Crystal & Space group & System & Theory & Result \\
\hline
Li2CoSiO4 & P1 & element: Co & PBEsol+U+V & average linear-response Hubbard U 7.30 eV; linear-response inter-site V averaged over the ligands 1.04 eV; d-orbital contribution to the valence band maximum from PBEsol+U+V 6 % \\
YRhSn & Pnma, #62 & - & DFT-r2SCAN & theoretical density 8.12 g/cm^3; energy relative to the most stable decomposition products -47 meV/atom; cohesive energy per atom 5.22 eV atom⁻¹; N(E_F) 0.51 per eV per atom \\
K3BSe3 & R3m, #160 & - & DFT-HSE06 & heat of formation -0.93 eV atom⁻¹ \\
Lu2O2S & P-3m1 & - & DFT-r2SCAN & high-frequency dielectric constant ε_∞ (r2SCAN) 4.90 \\